Cd4CuAs3 [P-6m2]
functional: PBE+D3
average DOS within approximately ±0.2 eV of the Fermi level: 0.317 states/eV per atom

NbMoCN [Pmn21]
functional: SevenNet-l3i5 (machine-learned potential)
volume: 10.8 Å³ per atom